Calculated properties

| Crystal | Space group | System | Method | Result |
|---|---|---|---|---|
| YMgAu2Sn2 | P-4m2, No. 115 | - | r2SCAN | ρ 8.63 g cm⁻³; energy relative to the most stable decomposition products 40 meV atom⁻¹; E_coh 3.85 eV/atom; N(EF) 0.34 per eV per atom |
| BaPt | P6_3/mmc, No. 194 | (20-21) surface | r2SCAN+rVV10 | vacuum work function 2.4 eV |